[HSE06] monoclinic HfO2, Al-Ta pair (Al_Hf–Ta_Hf), charge -1, spin 1/2, about C1 symmetry, nucleus: Hf with 7 O at 2.04 to 2.27 Å, 3.45 Å from the atom with the most spin: spin-up minus spin-down electron count in the atom's Voronoi cell = 0.006 electrons, d-projected spin magnetization within the atom's PAW sphere = 0.006 electrons